GaCuW₄ (I422); MACE-MPA-0 (machine-learned potential); lowest ω_opt(Γ) (< 0 if imaginary) 76.99 1/cm
TaP2 (Immm); PET-OMat-S (machine-learned potential); average volume per atom 16.1 A^3/atom
tetragonal LaVO4 (I41/amd); r²SCAN; ⟨ε∞⟩ 3.914; directionally averaged long-wavelength refractive index 1.978; optical birefringence (extraordinary minus ordinary) 0.206
Ga₂AgCuBr₈ (C2), at 6 GPa; r2SCAN+D3(BJ) (remark: without LO-TO splitting); highest phonon wavenumber at q = 0 (without LO–TO splitting) 295 1/cm
La₃Sr₂BaN₃O₃ (Cm); r²SCAN; calculated energy gap 1.78 eV
InBAl₃N₅ (R3m); MN15-L; hole eff. mass (directional harmonic avg.) 0.676 m_0
HfPtSi (Pnma); PET-OMAD-S (machine-learned potential); bulk modulus B 187 GPa
RbAlSi (P63/mmc); GGA-PBEsol; polycrystalline shear modulus in the Voigt-Reuss-Hill approximation 23.04 GPa; E_VRH 56.26 GPa; elastic stiffness coefficient c11 103.0 GPa; elastic stiffness coefficient c12 32.05 GPa; elastic stiffness coefficient c13 5.33 GPa
BiGeSbSe₄ (R3m); HSE; calculated energy gap 0.39 eV
AlGaScN₃ (I4mm), at 7.5 GPa; HSE; calculated energy gap 1.92 eV
MgGa4P4S (R3m), on the lattice of CdGa4P4S; HSE; calculated energy gap 2.09 eV
SiGe (P-6m2), +0.5% biaxial strain in the (0001) plane; GFN1-xTB (tight binding); average volume per atom 23.3 A^3/atom
rock-salt BaO (Fm-3m), at 1 GPa; HSE; calculated lowest direct band-gap energy E_dir 3.234 eV; vs expt.: BaO (NaCl type, Fm-3m) at ambient pressure: smallest direct gap 3.98 eV (single crystal, 2 K, direct gap at X point)
ordered Sn₀.₅Ge₀.₄Si₀.₁ (Imm2); LDA; DOS near EF (about ±0.2 eV) 0.098 states/eV per atom
CeCuGe (P63/mmc); PET-OMat-S (machine-learned potential); ΔHf -0.58 eV per atom
In4Al2PSb5 (P3m1), on the lattice of In4Al2PAs5; HSE; calculated energy gap 0.29 eV
Ga₂Zn₂Y (I4/mmm); SevenNet-l3i5 (machine-learned potential); elastic stiffness coefficient c44 3.43 GPa; Poisson's ratio (Voigt–Reuss–Hill average) 0.449; longitudinal acoustic velocity (polycrystalline average) 3.789 km s⁻¹; transverse wave speed cT in a polycrystalline solid 1.148 km s⁻¹; Debye temperature from elastic constants 147.0 K
In₂AlCo₄Ge (Pmmm), +4.5% biaxial strain in the (001) plane, other dimensions held; r²SCAN; DOS near EF (about ±0.2 eV) 0.539 states/eV per atom; spin polarisation in the vicinity of the Fermi level -25.43 %; maximum site-projected spin moment 1.123 μB; E_strain 51.37 meV per atom; mean biaxial stress (tension positive) 11.90 GPa
PdY (Cmcm), +2.4% uniaxial strain along [010]; WC; DOS near EF (about ±0.2 eV) 0.708 states/eV per atom; mean carrier speed at the Fermi energy 4.658 10⁵ m/s
CsH2PO3S (Cm); HSE; calculated energy gap 5.85 eV
MoPt2-type Pt₂W, +3% biaxial strain in the (001) plane; r²SCAN; unit-cell edge length a 2.854 Å; unit cell dimension b 4.076 Å; lattice constant c 8.144 Å; density 20.12 g/cc; average nearest-neighbor distance ⟨dNN⟩ 2.700 Å; minimum first-shell distance around Pt 2.686 Å
Ag₂MgSiS₄ (I-4); GGA-PBEsol; elastic stiffness coefficient c13 59.15 GPa; elastic stiffness coefficient c33 82.51 GPa; elastic stiffness coefficient c44 21.28 GPa; Poisson's ratio (Voigt–Reuss–Hill average) 0.378; longitudinal acoustic velocity (polycrystalline average) 4.822 km s⁻¹; transverse wave speed cT in a polycrystalline solid 2.133 km s⁻¹
Ag₅Y (F-43m); LDA; DOS near EF (about ±0.2 eV) 0.551 states/eV per atom
cubic strontium fluoride (Fm-3m); GGA-PBEsol; calculated energy gap 6.84 eV
B₅N₃PAs (Imm2); BLYP; conduction-band effective mass 0.37 m_0
CaCdGe (P4/nmm); GGA-PBEsol; elastic stiffness coefficient c33 100.7 GPa; elastic stiffness coefficient c44 31.09 GPa; Poisson's ratio (Voigt–Reuss–Hill average) 0.248; longitudinal acoustic velocity (polycrystalline average) 4.248 km s⁻¹; transverse wave speed cT in a polycrystalline solid 2.459 km s⁻¹; Debye temperature from elastic constants 285.8 K
CsO₂F₂ (C2/m); AM05; lowest ω_opt(Γ) (< 0 if imaginary) -43.84 1/cm
SnHgLi₂SeTe₃ (Cm), +2.4% uniaxial strain along [010]; evGW@r2SCAN; calculated energy gap 1.47 eV
TaV2SiC4 (P3m1), at 4.5 GPa; LDA; average volume per atom 11.1 A^3/atom
Ta₂NbHfGe₂ (Cmcm); r²SCAN; average volume per atom 17.7 A^3/atom
Pt₃Ir (P4/mmm); mBEEF (remark: doubtful); DOS near EF (about ±0.2 eV) 1.388 states/eV per atom
Co₂CaSi₂ (I4/mmm), +2.4% biaxial strain in the (001) plane; PET-MAD-S 1.6 (machine-learned potential); average volume per atom 15.1 A^3/atom